Computed values

Task: estimate the r2SCAN+U result for Fe2WO6 (Pnnm).
Answer: energy above hull 78 meV/atom and density 6.37 g/cm³

Q: What does r2SCAN meta-GGA give for rhombohedral Zn8RuSc3 (R3m)?
A: The absorption of a small sphere in water (400 to 700 nm) is 15 μm²/μm³ and the absorption of a small sphere in water (700 to 1350 nm) is 4.9 μm²/μm³.

Task: estimate the r2SCAN meta-GGA result for hexagonal GaMnV (P63/mmc).
Answer: magnetisation 0.45 T and spin polarisation at Fermi level 29 %

Q: What does r2SCAN meta-GGA give for BaPdCm2O5 (P4/mbm)?
A: The computed band gap with spin-orbit coupling is 1.92 eV.

Q: What does r2SCAN+U give for orthorhombic Fe5Mn2Si8O24 (Pnnm)?
A: The computed least direct gap is 1.22 eV.

Task: estimate the r2SCAN+rVV10 result for rhombohedral ZrF (R-3m).
Answer: mean Bader charge (Zr) 0.82 e and mean Bader charge (F) -0.82 e

Q: What does r2SCAN meta-GGA give for cubic ZrCa6O8 (Fm-3m)?
A: The mean electron mass is 0.80 m_e.

Task: estimate the r2SCAN meta-GGA result for tetragonal GaAgMg2 (P4/mmm).
Answer: field gradient Vzz (Mg) -0.19 ×10²¹ V/m², field gradient's asymmetry (Mg) 0.00, quadrupole coupling size (Mg) 0.915 MHz, highest NQR line (Mg) 0.274 MHz, field gradient Vzz (Ag) 0.56 ×10²¹ V/m² and field gradient's asymmetry (Ag) 0.00

Q: What does r2SCAN meta-GGA give for Hf2IrSi2 (Immm)?
A: The states at the Fermi level per eV per atom of its element (Hf 5d) is 0.77, the states at the Fermi level per eV per atom of its element (Ir 5d) is 0.63 and the states at the Fermi level per eV per atom of its element (Si 3p) is 0.12.

Task: estimate the r2SCAN meta-GGA result for monoclinic Co2Ca2CP2 (C2/m).
Answer: field gradient Vzz (Ca) -1.13 ×10²¹ V/m², field gradient's asymmetry (Ca) 0.99, quadrupole coupling size (Ca) 1.12 MHz, highest NQR line (Ca) 0.214 MHz, field gradient Vzz (Co) 3.20 ×10²¹ V/m² and field gradient's asymmetry (Co) 0.03

Q: What does r2SCAN shifted to the HSE06 gap give for tetragonal PbAgSeF (P4/nmm)?
A: The computed onset above band gap is 0.41 eV, the onset of direct absorption at 10 per μm is 2.40 eV, the direct absorption at 589 nm is 0.00 per μm and the efficiency of an ideal solar cell 0.5 μm thick by direct absorption is 11.8 %.

Q: What does r2SCAN meta-GGA give for tetragonal Al6VZr (P4/mmm)?
A: The magnetisation is 0.012 T and the spin polarisation at Fermi level is -7 %.

Q: What does r2SCAN+rVV10 give for orthorhombic Bi2ZrCs2 (Ibam)?
A: The quadrupole coupling size (Zr) is 28.3 MHz, the highest NQR line (Zr) is 8.48 MHz, the field gradient Vzz (Bi) is 36.2 ×10²¹ V/m², the field gradient's asymmetry (Bi) is 0.22, the quadrupole coupling size (Bi) is 370 MHz and the highest NQR line (Bi) is 61.4 MHz.

Q: What does r2SCAN meta-GGA give for tetragonal RuY5 (P4/mmm)?
A: The volume is 29 Å³/atom.

Task: estimate the r2SCAN+rVV10 result for tetragonal ZrTl2Br5F (I4mm).
Answer: mean Bader charge (Tl) 0.77 e, mean Bader charge (Zr) 2.40 e, mean Bader charge (Br) -0.64 e and mean Bader charge (F) -0.72 e

Task: estimate the r2SCAN meta-GGA result for orthorhombic SnZrMg (Pnma).
Answer: mean Bader basin volume (Mg) 6.6 Å³, mean Bader basin volume (Zr) 19.9 Å³ and mean Bader basin volume (Sn) 39.7 Å³

Q: What does r2SCAN meta-GGA give for hexagonal GaZn2Ag3Mg3 (P-62m)?
A: The resistivity times mean free path along worst axis is 16.0 ×10⁻¹⁶ Ω m².

Task: estimate the r2SCAN meta-GGA result for tetragonal Ga6HfY (P4/mmm).
Answer: colour CIELAB (L*) 84, colour CIELAB (a*) 1, colour CIELAB (b*) -2 and colour CIELAB (C*) 3

Q: What does r2SCAN+rVV10 shifted to the HSE06 gap give for Na2TcI8 (C2/m)?
A: The refractive index at long wavelengths is 2.34, the electronic permittivity is 5.48, the refractive index at 589 nm is 3.03, the birefringence at long wavelengths is 0.693, the birefringence at 589 nm is 1.519 and the onset of direct absorption at 1 per μm is 2.03 eV.

Q: What does r2SCAN meta-GGA give for rhombohedral Pd2Mg2CaGe2 (R-3m)?
A: The states at the Fermi level is 0.78 per eV per atom.

Q: What does r2SCAN meta-GGA give for monoclinic TaSc5C4 (C2/m)?
A: The plasma frequency is 1.83 eV, the rms Fermi velocity is 2.39 ×10⁵ m/s, the resistivity times mean free path is 40.2 ×10⁻¹⁶ Ω m², the lowest plasma frequency is 1.33 eV, the highest plasma frequency is 2.16 eV and the resistivity times mean free path along best axis is 29.3 ×10⁻¹⁶ Ω m².

Q: What does r2SCAN+rVV10 give for orthorhombic SnIn2As3 (Imm2)?
A: The states at Fermi level with spin-orbit coupling is 0.21 per eV per atom.

Task: estimate the r2SCAN meta-GGA result for Eu2BN2I (R-3m).
Answer: net moment 2.3 μB/atom

Task: estimate the r2SCAN meta-GGA result for cubic RhLiRb2F6 (Fm-3m).
Answer: distance to the next valence band 0.00 eV